BeCrBO4 [C2/m] / GGA-PBE / energy of formation -2.2 eV/atom
MoKrCl₃ [P6₃/mmc, no. 194] / r²SCAN / energy of formation -1.0 eV/atom
KAgTe [I4₁/amd, no. 141] / GGA-PBE / energy of formation -0.6 eV/atom
VO [P-6m2] / r2SCAN+U / energy of formation -1.8 eV/atom; vs experiment: VO (face-centred cubic, Fm-3m): formation enthalpy = -431.8 kJ/mol (298 K)
Ce₂MgGe₂ [P4/mbm, no. 127] / r²SCAN / energy of formation -0.8 eV/atom
MnCoIrGe [P4₂/mmc, no. 131] / r²SCAN / energy of formation -0.3 eV/atom
Nb₃Al₂N [P4₁32, no. 213] / r²SCAN / energy of formation -0.8 eV/atom
NpAu2Ge2 [C2/m] / r²SCAN / energy of formation -0.4 eV/atom